DFT results

With HSE06, we obtain for monoclinic MnGa2F6(110) [C2/c] (outermost layer MnF, subsurface 2 F, from the bulk band edges) an E_vac − E_VBM of 7.04 eV. Calculations on monoclinic NaCr3O8(10-1) [C2/m] (outermost layer 2 O, subsurface 2 O and Cr, from the bulk band edges) with HSE06 yield an E_vac − E_VBM of 8.39 eV. Calculations on triclinic Ti2O(PO4)2(100) [P-1] (outermost layer O, subsurface O, from the bulk band edges) with r2SCAN yield an E_vac − E_VBM of 9.12 eV. With r2SCAN, we obtain for triclinic CsH3P2O6(010) [P-1] (outermost layer H (out of CsH), subsurface half a layer of H2O2 and O, from the bulk band edges) an E_vac − E_VBM of 7.66 eV. With HSE06, we obtain for the (11-1) surface of beta-Cu2V2O7 [C2/c] (ending in CuO3 over CuO, from the bulk band edges) an E_vac − E_VBM of 8.01 eV. With HSE06, we obtain for monoclinic Y3VO5(OH)3(12-1) [P2_1/m] (outermost layer H (out of O3H2), subsurface OH, O3H (out of O3H2) and VO, from the bulk band edges) an E_vac − E_VBM of 5.02 eV. Calculations on triclinic Y3AgO6(001) [P-1] (outermost layer half a layer of Ag, subsurface O, from the bulk band edges) with r2SCAN yield an E_vac − E_VBM of 6.22 eV. With HSE06, we obtain for cubic Mg6ZrO8(100) [Fm-3m] (outermost layer Mg2ZrO4, subsurface O, from the bulk band edges) an E_vac − E_VBM of 5.97 eV. Calculations on trigonal calcium carbonate(10-10) [P321] (outermost layer O, subsurface CaCO, from the bulk band edges) with r2SCAN yield an E_vac − E_VBM of 7.33 eV. Calculations on orthorhombic La3SbSe6(021) [Cmc2_1] (outermost layer 2 Se, subsurface La, from the bulk band edges) with r2SCAN+rVV10 yield an E_vac − E_VBM of 5.56 eV. Calculations on monoclinic Y2ScCrS6(010) [P2_1/c] (outermost layer S, subsurface S and Y, from the bulk band edges) with r2SCAN yield an E_vac − E_VBM of 6.12 eV. With HSE06, we obtain for monoclinic dirubidium tungstate(100) [C2/m] (outermost layer Rb, subsurface O, from the bulk band edges) an E_vac − E_VBM of 5.70 eV. With r2SCAN, we obtain for the (10-10) surface of Mn2Fe(CN)6 [P-31m] (ending in 2 N over Mn, from the bulk band edges) an E_vac − E_VBM of 6.04 eV. With HSE06, we obtain for monoclinic ordered CuGa0.5Al0.5SeS(11-1) [C2] (outermost layer S, subsurface Ga, from the bulk band edges) an E_vac − E_VBM of 6.04 eV. With r2SCAN+rVV10, we obtain for the (001) surface of I-Cu2WS4 [I-42m] (ending in 2 S over Cu2W, from the bulk band edges) an E_vac − E_VBM of 5.85 eV. With HSE06, we obtain for triclinic K2PdS8O26(-111) [P-1] (outermost layer half a layer of O, subsurface O, from the bulk band edges) an E_vac − E_VBM of 8.88 eV.